Calculated properties

missing oxygen atom in a low-density amorphous InGaZnO4 network of 4.75 g/cm³, O site surrounded by 1 × In, 1 × Ga and 1 × Zn, average of 5 such sites / HSE06 (remark: a learned potential made the glass; not checked against measurements; the RPA puts such levels lower in energy) / charge-state transition level (2+/0) under the CBM 0.28 eV / +2/0 defect level depth below the conduction band edge (positive = below E_C), after any hop to a lower-energy site in each charge state 0.24 eV / trap depth of ε(+2/0) below the CBM, no hop between the two charge states 0.45 eV
ordered Ge0.25Si0.75 (#115), Ag_{Si} defect, ordered alloy, Wyckoff 2g, site coordination 2 Si + 2 Ge, d_avg = 2.38 Å / DD-RSH-CAM (remark: less sure for a partly filled d or f shell; this method missed its lab check) / charge-state transition level (0/-) under the CBM 0.29 eV